First-principles data

DFT-r2SCAN predicts that intermetallic Ti2MoAu2 (I4/mmm) has a net magnetic moment of 0.0 μB per atom.

DFT-r2SCAN gives Nb3Tl2HS6 (P63/mcm) a volume of 20 Å³ per atom.

r²SCAN+D4 gives intermetallic Li7Pt2Bi3 (P-3m1) a net magnetic moment of 0.0 μB per atom.

DFT-r2SCAN predicts that chalcopyrite copper indium disulfide (I-42d) has a net magnetic moment of 0.0 μB per atom.

r²SCAN, against HSE06's band edges gives a substitutional Li impurity at the Zn site in AgZn3GaS5 (silver zinc gallium sulfide) (P1) a defect's deepest level, from the nearer band edge of 0.36 eV and a defect's acceptor level, above the valence-band top of 0.36 eV.

HSE06+D3 gives AgC12As4N12F31 (P1) a formation energy of -1.2 eV per atom.

DFT-HSE06 gives Y7ScO12 (yttrium scandium oxide) (C2/c) a formation energy of -3.7 eV per atom.

DFT-r2SCAN predicts that intermetallic W5Ni2Rh2Ir7 (Pm) has a net magnetic moment of 0.0 μB per atom.